Calculated properties

| crystal | symmetry | theory | result |
|---|---|---|---|
| MgHg<sub>2</sub>S<sub>3</sub> | Cmc2<sub>1</sub> | r²SCAN+rVV10 shifted to the HSE06 gap | refractive index at long wavelengths 2.45; electronic permittivity 6.02; refractive index at 589 nm 2.72; birefringence at long wavelengths 0.010; birefringence at 589 nm 0.067; onset of direct absorption at 1 per μm 1.78 eV |
| Ni<sub>2</sub>S | C2/c | DFT (r2SCAN) | reflectance (450 nm) 43 %; reflectance (550 nm) 51 %; reflectance (633 nm) 51 %; reflectance (650 nm) 51 % |
| TiNb3O2Cl7 | C2/c | r²SCAN+U | electrons per atom (filled shells, Ti 3d) 2.2; band centre from the valence band top (filled shells, Ti 3d) -3.00 eV; electrons per atom (filled shells, Nb 4d) 3.5; band centre from the valence band top (filled shells, Nb 4d) -2.67 eV; electrons per atom (filled shells, O 2p) 4.8; band centre from the valence band top (filled shells, O 2p) -5.07 eV |
| CaBi<sub>2</sub>O<sub>5</sub> | C2/c | DFT (r2SCAN) | electron mass (at 7° from the normal to the bc plane) 1.8 m_e; electron mass (along b) 2.3 m_e; electron mass (at 7° from c) 4.5 m_e |
| Ni<sub>2</sub>IrSe<sub>6</sub> | C2/m | r²SCAN+rVV10 | nearest neighbours (Ni–Se) 2.37 Å; nearest neighbours (Ir–Se) 2.47 Å |
| Sr2Pt6SnSi | C2/m | DFT (r2SCAN) | unscreened plasma energy of free electrons 3.45 eV; least unscreened plasma energy over polarisations 3.01 eV; lowest plasmon 11.77 eV; plasmonic quality −ε1/ε2 at 633 nm 0.05; sunlight absorbed by an opaque piece 44 %; daylight through a 10 nm film 25 % |
| PrCo12B6 | R-3m | DFT (r2SCAN) | net moment without 4f moments 9.62 μB per formula unit; magnetisation without 4f moments 0.59 T; spin polarisation at Fermi level percent without 4f moments -27 |
| La4BiSbSe2 | P2/m | r²SCAN+rVV10 | elastic constant (C44) 53.9 GPa; elastic constant (C55) 53.0 GPa; elastic constant (C66) 38.2 GPa; elastic constant (C15) -24.2 GPa; elastic constant (C25) 22.7 GPa; elastic constant (C35) 0.9 GPa |
| CrFeIr<sub>2</sub> | P4/mmm | DFT (r2SCAN) | volume 13 Å³ per atom |
| Ta<sub>5</sub>Mo | C2/m | DFT (r2SCAN) | elastic constant (C44) 58.1 GPa; elastic constant (C55) 68.6 GPa; elastic constant (C66) 65.4 GPa; elastic constant (C15) 1.3 GPa; elastic constant (C25) 2.3 GPa; elastic constant (C35) -4.4 GPa |
| Y<sub>5</sub>Zn<sub>4</sub>In | P4/mmm | DFT (r2SCAN) | states at the Fermi level 0.84 per eV per atom |
| Na<sub>5</sub>VO<sub>4</sub>F<sub>2</sub> | Amm2 | DFT (r2SCAN) | formation energy -2.5 eV per atom |
| Ti2Mn2Ir2GeSi | P-4m2 | DFT (r2SCAN) | theoretical band gap 0.5 eV |
| C<sub>21</sub>H<sub>14</sub>NOP | P2<sub>1</sub> | r²SCAN+rVV10 | hole mass (along b) 5.9 m_e; hole mass (normal to the bc plane) 9.5 m_e; hole mass (along c) 13 m_e |
| Zr<sub>10</sub>Al<sub>6</sub>O | P-31m | DFT (r2SCAN) | mean Bader basin volume (Zr) 17.7 Å³; mean Bader basin volume (Al) 23.4 Å³; mean Bader basin volume (O) 11.5 Å³ |
| CaLa2Pd3 | P4/mmm | DFT (r2SCAN) | electrons per atom (filled shells, La 5d) 2.1; band centre from the Fermi level (filled shells, La 5d) -2.46 eV; electrons per atom (filled shells, La 4f) 0.2; band centre from the Fermi level (filled shells, La 4f) -2.34 eV; electrons per atom (filled shells, Pd 4d) 9.3; band centre from the Fermi level (filled shells, Pd 4d) -3.20 eV |
| FePt2Be | P4/mmm | DFT (r2SCAN) | states at the Fermi level per eV per atom of its element (Fe 3d) 0.64; states at the Fermi level per eV per atom of its element (Pt 5d) 0.18 |
| cesium monouranate (Cs<sub>2</sub>UO<sub>4</sub>) | I4/mmm | r²SCAN+SOC | valence spin splitting 0.00 meV; valence spin splitting coefficient α 0.00 eV Å; conduction spin splitting 0.00 meV; conduction spin splitting coefficient α 0.00 eV Å |
| BaCaRu<sub>2</sub>O<sub>8</sub> | R-3 | DFT (r2SCAN) | energy above hull 86 meV/atom; cohesive energy 5.02 eV/atom; density 4.55 g/cm³ |
| Ca2RuIrGe2 | Ibam | DFT (r2SCAN) | mean Bader charge (Ca) 1.35 e; mean Bader charge (Ru) -0.62 e; mean Bader charge (Ir) -1.05 e; mean Bader charge (Ge) -0.52 e |
| BaPd2Si | Cmcm | DFT (r2SCAN) | formation energy -0.7 eV per atom |
| Sc<sub>2</sub>Ir<sub>3</sub>Ge | R-3m | DFT (r2SCAN) | formation energy -0.9 eV per atom |
| Sn<sub>5</sub>Sb | P6/mmm | DFT (r2SCAN) | permittivity at 633 nm (ε1) -26; permittivity at 633 nm (ε2) 28 |
| Fr<sub>6</sub>I<sub>2</sub>Cl<sub>3</sub> | C2/m | r²SCAN+rVV10 | nearest neighbours (Fr–Cl) 3.54 Å; nearest neighbours (Fr–I) 3.86 Å |